First-principles data

Q: What does rev-vdW-DF2 give for the transition state for diffusion of H into the Si-terminated C49-TiSi2(021) surface (axes a < c < b, the most weakly bound atom of an adsorbed layer of 9.8 H atoms/nm² (8 per cell), with the others left on the surface, between its most stable site up to 2.37 Å deep and that 2.37 to 4.73 Å deep) (remark: the real surface would probably be partly covered by its own adatoms; the saddle leads to a state with another adatom moved)?
A: The max. host atom displacement (combined effect of all H in the cell) is 0.36 angstrom and the total host strain energy E_strain from all H atoms in the cell is 1.02 eV.

Task: estimate the rev-vdW-DF2 result for atomic O on the Al/Co-terminated CoAl(110) surface (the most weakly bound atom of an adsorbed layer of 4.4 O atoms/nm² (3 per cell), with the others left on the surface, most stable site).
Answer: max. host atom displacement (combined effect of all O in the cell) 0.33 angstrom and total host strain energy E_strain from all O atoms in the cell 0.88 eV

Task: estimate the rev-vdW-DF2 result for atomic fluorine adsorbed on the silicon-terminated (011) surface of PtSi (axes b < a < c, the most weakly bound atom of an adsorbed layer of 5.1 F atoms/nm² (4 per cell), with the others left on the surface, most stable site).
Answer: max. host atom displacement (combined effect of all F in the cell) 0.07 angstrom and total host strain energy E_strain from all F atoms in the cell 0.13 eV

Task: estimate the rev-vdW-DF2 result for the activated complex for sulfur diffusion into the aluminum-terminated (110) face of Al3Ti (1.4 S/nm², most stable surface site ↔ most stable subsurface site at 2.15–5 Å depth) (remark: the saddle leads to a state with a displaced host atom).
Answer: maximum atomic displacement d_max in the host 0.83 angstrom and energy penalty for host lattice deformation 2.78 eV

Q: What does rev-vdW-DF2 give for the saddle-point geometry for C migrating into the stepped Ru(10-15) surface (C coverage 1.0 atoms/nm², between the most stable surface site and the most stable subsurface site up to 2.15 Å deep)?
A: The maximum atomic displacement d_max in the host is 0.73 angstrom and the energy penalty for host lattice deformation is 1.34 eV.